Simulation summary

compound	symmetry	case	theory	result
Al1 N2 Ti1	I4₁/amd, No. 141	N-site Sn (SnN), an ordered alloy	r2SCAN	Bader charge on Sn -1.58 e; atomic magnetic moment of tin 0.0 Bohr magnetons; V_rel 25.1 Å^3; d_min(Sn-Al) 2.30 Å; d_min(Sn-Ti) 2.35 Å; d_min(Sn-N) 2.91 Å
InAs	F-43m	Sn on In's site at the antiphase boundary on (110), after sliding sideways from the ideal structure, charge +1	r2SCAN	tin Bader net charge at the nearest site to the fault plane 0.56 e; d_min(Sn–X) at the site nearest the fault plane, X = any neighboring atom 2.635 Å; Bader charge of Sn far from the fault 0.84 e; Sn nearest-neighbour distance far from the fault plane 2.642 Å